Calculated properties

ZnAg2SiTe4 (101) surface (I-4)
functional: r2SCAN+rVV10
E_surf: 0.4 J/m²

Ta3CsO8 (10-11) surface (R-3m)
functional: r2SCAN
remark: perhaps lowered by a distortion
E_surf: 0.7 J/m²

Sc2TcNi (P4/mmm), (113) surface
functional: r2SCAN
E_surf: 1.8 J/m²

Hg2Be3Se3 (Pmm2), (010) surface
functional: r2SCAN+rVV10
E_surf: 0.2 J/m²